Calculated properties

Crystal	System	Method	Remark	Electric quadrupole coupling constant C_Q of the O-17 nucleus [MHz]
InGaZnO4 with an amorphous structure	O atom (bonded to 1 In and 3 Zn; to 1 In and 2 Zn without the defect; 2.75 Å from the defect) at interstitial H (charge -1; as H on metal; nearest metals Zn at 1.6 Å, In at 1.9 Å, Zn at 2.6 Å, Ga at 3.0 Å and In at 3.3 Å)	HSE06 on r2SCAN geometries	such values missed their lab check; a learned potential made the glass; usually not the lowest form at this charge	2.77